Computed values

Mo(110), with half a layer of O in threefold hollows (2×1), surface Mo atom (bonded to O and 10 Mo, and to C of the adsorbate; 1.1 Å below the adsorbate-free surface's top heavy atom; one of 2 alike) beside reacted HfCp2Me2 (split into C11H13Hf (on O) and CH3 (on Mo)), coverage 0.89 per nm² by RPBE ΔSCF on r²SCAN+rVV10 geometries (remark: its lab check passed, but had no case like this; other products may be lower) → core-level Mo 3d5/2 binding energy (from the Fermi level, calibrated to one measured line) 228.09 eV, core-level Mo 3d5/2 binding-energy shift (relative to the substrate's own line) 0.20 eV